Calculations on the RbNdS2(0001) [R-3m]/C(111) [Fd-3m] heterointerface with r2SCAN+rVV10 with HSE06 band edges (remark: 4f levels left out) yield a valence band offset (RbNdS2 relative to C) of 2.24 eV and a conduction band offset (RbNdS2 relative to C) of 0.0112 eV.
With r2SCAN+rVV10 with HSE06 band edges, we obtain for Pnma LaYO3(001) on F-43m InAs(110) a valence band offset (LaYO3 relative to InAs) of -2.15 eV and a conduction band offset (LaYO3 relative to InAs) of 3.92 eV.